Calculated properties

the gas-phase dissociation HfCl3(NiPr2)⁻ → HfCl3 + NiPr2⁻; ωB97M-V//ωB97X-D3(BJ) (remark: not checked against measurements); fragmentation energy at 0 K 4.21 eV
a-SiO2 (4.1 OH/nm²), reaction O-H* + SiHCl3 → O-SiHCl2* + HCl, 1.45 nm² cell; optB88-vdW//r2SCAN+rVV10 (remark: not checked against measurements; one patch of a glass that a learned potential made; the reference surface relaxed to a lower form; the slab has a lower form); ΔE_r for forming the adsorbed products from the non-interacting reactants -0.78 eV; reaction energy between isolated reactants and isolated products -0.37 eV; ΔE_des (gaseous product) 0.41 eV
the reaction MoOCl4* → MoCl4* + O* on Mo(110) precovered with 10.7 Si per nm², 1.12 nm² cell; harmonic transition-state theory on RPBE//rev-vdW-DF2 (remark: the surface itself rearranges; an adsorbed state may be short-lived; it may split as it lands; a ligand has nearly left the adsorbed molecule; may be too fast, as any rise to the separated fragments isn't counted); log10 k_f(200 °C) in s⁻¹ 6.0; log10 k_f(300 °C) in s⁻¹ 7.1; log10 k_f(400 °C) in s⁻¹ 7.9
isolated system of one neutral calcium atom and one neutral manganese atom, lowest electronic state found, head-on collision, by centre-of-mass energy; scalar-relativistic r2SCAN (remark: not checked against measurements); closest-approach distance at 1000 eV 0.4935 Å; closest-approach distance at 3000 eV 0.3302 Å
F-terminated amorphous Al2O3 (7.2 F nm⁻²), C atom (bonded to 3 H and C) of intact adsorbed acetic acid, coverage 0.90 per nm²; HSE06 ΔSCF on r2SCAN+rVV10 geometries (remark: its lab check passed, but had no case like this; one small patch, and a learned potential made the glass; the surface is metastable, as it has a lower form); C 1s XPS binding energy referred to the vacuum level of the surface before adsorption and calibrated to a single measured peak 292.76 eV
alpha-GaN, Ba_Ga; r2SCAN with HSE06 band edges (remark: this method missed its lab check); most positive stable charge state 1 e; lowest thermodynamically stable charge state -1 e
amorphous In-Ga-Zn oxide (In:Ga:Zn = 1:4:1), O atom (bonded to 1 In, 2 Ga and 1 Zn; 3.16 Å from the defect) at an O vacancy (charge +2; the missing O was bonded to 2 In and 1 Ga; nearest metals Ga at 2.2 Å, In at 2.5 Å, In at 2.6 Å, Ga at 3.1 Å and In at 3.4 Å); r2SCAN (remark: not checked against measurements; a learned potential made the glass; without the cell's charged background, about 0.2 eV higher per unit of positive charge; with the core hole its sign may differ); initial-state chemical shift of the O 1s binding energy from its mean in the defect-free film 0.08 eV; O 1s binding energy shift in the initial-state approximation, relative to the same atom without the defect 0.34 eV
otherwise clean silicon (001)-(2×1) surface whose top atomic layer is germanium, reaction SiCl2* → SiCl* + Cl* (decomposition of an adsorbed fragment; the group's Cl moves to a surface Ge atom that is two bonds from its site) bridging the two atoms of one dimer (Ge and Ge), 2.36 nm² cell; transition-state theory on rev-vdW-DF2//r2SCAN+rVV10 (remark: r2SCAN+rVV10 missed its lab check on barriers); log10 k (k in s⁻¹) at 400 °C 7.3; log10 k (k in s⁻¹) at 600 °C 8.5; log10 k (k in s⁻¹) at 800 °C 9.2; log10 k (k in s⁻¹) at 1000 °C 9.8
wurtzite Al0.75Sc0.25N alloyed with Mg and Si at 2.08% and 2.08% of the cation sites, respectively, stress-free, one quasi-random Al34Sc12SiMgN48 cell; r2SCAN (remark: not checked against measurements); a-axis length 3.222 Å; c-axis lattice parameter 5.020 Å
CH3C(O)OOH + Si(OH)(NH2)(SiH3)2 reaction yielding CH3COOH + Si(OH)(NH2)(SiH3)(OSiH3) in water, undissociated molecules at 1 mol/L in pure water, no explicit solvent; ωB97M-V/SMD//B3LYP-D4 (remark: checked against only a few measurements); ΔG at 25 °C -542.9 kJ mol⁻¹; reaction electronic energy -550.6 kJ mol⁻¹
gas-phase dissociation PCl2(NHMe) → PCl(NHMe) + Cl; CCSD(T)//ωB97X-D3(BJ) (remark: not checked against measurements); D_0 3.49 eV
splitting of chemisorbed C2H5 into adsorbed CH3CH and a hydrogen adatom on Si-terminated CoSi2(111); harmonic transition-state theory on RPBE//rev-vdW-DF2; log10 k_f(200 °C) in s⁻¹ 5.2; log10 k_f(300 °C) in s⁻¹ 6.5; log10 k_f(400 °C) in s⁻¹ 7.3; log10 of the site-normalized backward rate constant in s⁻¹ at unit coverages, 300 °C 9.7
amorphous Ga2O3, O atom (bonded to 3 Ga; 2.94 Å from the defect) at an O vacancy holding one H (charge -1; as H on metal; the missing O was bonded to 3 Ga; nearest metals Ga at 1.5 Å, Ga at 1.7 Å, Ga at 2.2 Å, Ga at 2.9 Å and Ga at 3.4 Å); LAK on r2SCAN geometries (remark: such values missed their lab check; a learned potential made the glass; metals trap two of the electrons, and in HSE06 such forms are almost never as stable as charge +1; includes a lasting rearrangement of the glass); C_Q (e²qQ/h) of ¹⁷O 5.22 MHz
hexagonal Co (P6_3/mmc), (0001) cleavage with Ti replacing Co atoms at the fracture plane, 4.78 Ti per nm² or 1 per 4 primitive cells of the plane, neutral cell, cut between atomic planes 1.98 Å apart; r2SCAN on rescaled PBEsol geometries (remark: not checked against measurements); energy per unit cross-sectional area to cleave into two relaxed surfaces 4.29 J/m²
homogeneous gas reaction in which Zn(CH3)2 and SiH2Cl2 swap ligands to yield Zn(CH3)Cl and SiH2ClCH3; CCSD(T)//ωB97X-D3(BJ) (remark: not checked against measurements; its basis overbinds saddles with such heavy atoms, so the barrier is probably too low); enthalpy barrier at 298 K with respect to the free reactants on the singlet potential energy surface 91.7 kJ mol⁻¹
NHMe2/Ni(111) (bare surface), coverage 1.20 per nm², intact; r2SCAN+rVV10; d_min(N_ads-Ni_surf) 2.06 Å; largest change in C–N bond distance upon adsorption 0.022 Å
gaseous Hf(CH2tBu)Cl3, name: trichloro(neopentyl)hafnium; ωB97X-D3(BJ); Hirshfeld charge on Hf 0.66 e; Hirshfeld charge on the neopentyl ligand -0.10 e; Hirshfeld partial charge on each chlorine atom -0.19 e
the reaction HI* → H* + I* on Hf/N-terminated HfN(100); harmonic transition-state theory on RPBE//rev-vdW-DF2 (remark: the program warned about an electronic state; probably too high; no saddle, as the path falls straight to the products; a reactant or product has no intact minimum); log10 of the site-normalized backward rate constant in s⁻¹ at unit coverages, 300 °C -8.2
amorphous Si3N4 with 4.3 F and 4.3 NH per nm², etch step (*N)2SiF2 + FNO(g) → (*N)SiF3 + *N(NO) (FNO breaking the Si-N back bond; once the site has reacted with 1 HF), at the Si that starts bonded to F at 1.58, F at 1.58, N at 1.72 and N at 1.74 Å, whose 1.72 Å bond breaks, 1.16 nm² cell; r2SCAN+rVV10 (remark: this method missed its lab check on barriers; a lower path may exist; its edge-sharing tetrahedra may be unusually reactive; one patch of a glass that a learned potential made; one site of one small amorphous model; the surface is metastable, as it has a lower form); activation barrier relative to the adsorbed reactants 0.69 eV; ΔE_TS vs. isolated reactants 0.21 eV; energy barrier for the reverse reaction 1.41 eV; effective activation energy E_a,eff (greatest rise from any state to any later state) 0.69 eV
one Sb atom filling a single Ni vacancy 0.5 Å beneath the Ni/Si-terminated (111) facet of NiSi, axes b < a < c; rev-vdW-DF2 (remark: this method missed its lab check on pure metals; a host atom moved far off its site; metastable, as the impurity lies lower away from the site; reference state: metastable, as a structure with a displaced host atom lies over 1 eV lower); segregation energy ΔE_seg referenced to a like site 4.0 Å beneath the surface (negative values favour this site) -3.39 eV
gaseous CHFCl2, name: dichlorofluoromethane; ωB97M-V//ωB97X-D3(BJ) (remark: not checked against measurements); adiabatic electron affinity for forming the anion as weakly bound fragments 0.70 eV
4H-SiC(000-1) slab whose top-layer C atoms are each capped with a single H, etch step (*Si)3CH + H2O(g) → (*Si)3C(OH) + H2(g) (H2O replacing H), 0.98 nm² cell; r2SCAN+rVV10 (remark: not checked against measurements; on the hexagonally stacked one of this polytype's two terraces); E_ads = E(surface + reactant) − E(surface) − E(reactant) -0.17 eV; ΔE_rxn with reactants and products at infinite separation 1.43 eV; relative energy of the adsorbed product state (separated reactants = 0) 1.38 eV; E_des of the gaseous product 0.05 eV
hydroxylated wurtzite ZnO(0001), with 5.6 bridging OH per nm², reaction O-H* + SiMe3(NMe2) → O-SiMe3* + HNMe2 (SiMe3(NMe2) = (dimethylamino)trimethylsilane), 1.08 nm² cell, gas at 10 Pa; transition-state theory on r2SCAN+rVV10 (remark: this method missed its lab check on sticking probabilities; a lower path may exist; includes a rearrangement of the surface; the polar slab has an unscreened field; with estimated vibrations); base-10 logarithm of the per-site net rate in s⁻¹ at 150 °C, assuming no competing reactions -3.6; base-10 logarithm of the per-site net rate in s⁻¹ at 250 °C, assuming no competing reactions -3.6; base-10 logarithm of the per-site net rate in s⁻¹ at 350 °C, assuming no competing reactions -3.5; base-10 logarithm of the per-site net rate in s⁻¹ at 450 °C, assuming no competing reactions -3.5
the gas-phase reaction SiH3(NHiPr) → SiH3(NH2) + propene; ωB97M(2)//PBE0-D3(BJ) (remark: not checked against measurements); ΔH(298 K) of reaction 68.4 kJ mol⁻¹
low-density amorphous InGaZnO4 (5.24 g/cm³), In atom (bonded to 5 O; 2.72 Å from the defect) at an O vacancy holding two H (charge +2; as one H on metal and a hydroxyl; the missing O was bonded to 2 In and 2 Zn; nearest metals Zn at 1.9 Å, Zn at 2.0 Å, In at 2.3 Å, In at 2.7 Å and Ga at 3.5 Å); HSE06 on r2SCAN geometries (remark: such values missed their lab check, which had only other elements; a learned potential made the glass); indium-115 quadrupolar coupling C_Q 268 MHz
trigonal Al3Ni2 (P-3m1), Ni_i; r2SCAN + transition-state theory with r2SCAN vibrations (remark: this method missed its lab check on diffusion in compounds); log10 of the defect diffusivity in the basal plane in cm²/s at 300 °C -24.3
TiN (100), bare, reaction HfCp(OMe)3 → Hf(C5H5)(OMe)2* + OMe* (HfCp(OMe)3 = (cyclopentadienyl)trimethoxohafnium), 1.16 nm² cell, gas at 10 Pa; transition-state theory on r2SCAN+rVV10 (remark: this method missed its lab check on sticking probabilities; crowded by its periodic images); Arrhenius E_a of the reaction from the adsorbed state at 250 °C 1.41 eV; log10 of the prefactor of the reaction from the adsorbed state in s⁻¹ at 250 °C 13.3; log10 k_fwd (k_fwd in s⁻¹, adsorbed reactant) at 250 °C -0.3; common logarithm of the rate coefficient for the reverse process (per second) at 250 °C 5.7; log10 of the site-normalised forward rate (s⁻¹) at 250 °C, reverse step neglected -0.3
reactant complex of the gas-phase abstraction Ru(PhEt)(chd) + H → Ru(cyclo[C(CHCH3)CHCHCHCHCH])(chd) + H2, doublet; PhEt: ethylbenzene, chd: 1,3-cyclohexadiene; ωB97X-D3(BJ); scissile C–H bond distance 1.10 Å; Mayer bond order (MBO) of the C–H bond cleaved during the reaction 0.94; H–H distance (bond formed in the reaction) 3.04 Å; Mayer bond index for the H-H bond formed by the reaction 0.00
clean Ru(0001), surface Ru atom (bonded to 9 Ru, and to 2 C and Mo of the adsorbate; 0.2 Å above the adsorbate-free surface's top heavy atom; one of 2 alike) beside reacted Mo(C6H6)2 (split into C12H10Mo (on Ru) and 2 × H (on Ru)), coverage 0.99 per nm²; r2SCAN+rVV10 (remark: other products may be lower); min. Ru-Ru bond distance 2.69 Å; maximum Ru–Ru bond length 2.81 Å; length of the shortest ruthenium–carbon bond to the adsorbate 2.17 Å; longest Ru–C bond length to the adsorbate 2.25 Å; Ru–Mo bond length to the adsorbate 3.02 Å
6-atom Cu cluster on clean Si(100), p(2×2) asymmetric-dimer reconstruction, lowest form found, unreacted with the surface; rev-vdW-DF2 (remark: the same calculation in r2SCAN+rVV10 missed its lab check); cluster binding energy per atom vs. separated adatoms on the surface (positive = bound) 0.37 eV; E/atom above the bulk metal 0.36 eV; average energy per atom needed to remove all atoms of the cluster from the surface to vacuum as free atoms 3.24 eV; fragmentation energy, N → 4 + 2 atoms, both fragments adsorbed 0.89 eV; fragmentation energy, N → 3 + 3 atoms, both fragments adsorbed 0.75 eV
amorphous In-Ga oxide (In:Ga = 1:2), O atom (bonded to 1 In and 2 Ga; 2.61 Å from the defect) at interstitial H (charge +1; as a hydroxyl; nearest metals Ga at 2.4 Å, Ga at 2.4 Å, Ga at 2.7 Å, Ga at 2.8 Å and Ga at 3.0 Å); r2SCAN (remark: such values missed their lab check; a learned potential made the glass; includes a lasting rearrangement of the glass); C_Q (e²qQ/h) of ¹⁷O 5.08 MHz; EFG asymmetry parameter η 0.55
the reaction Al(CH2CHCH2)(C2H5)2* → Al(C2H5)2* + CH2CHCH2* on Al/Rh-terminated RhAl(110); harmonic transition-state theory on rev-vdW-DF2 (remark: this method missed its lab check on barriers); log10 k_f(200 °C) in s⁻¹ 10.9; log10 k_f(300 °C) in s⁻¹ 11.3; log10 k_f(400 °C) in s⁻¹ 11.6; log10 of the site-normalized backward rate constant in s⁻¹ at unit coverages, 300 °C 7.3; log10 of the reactive sticking probability at 300 °C 0.0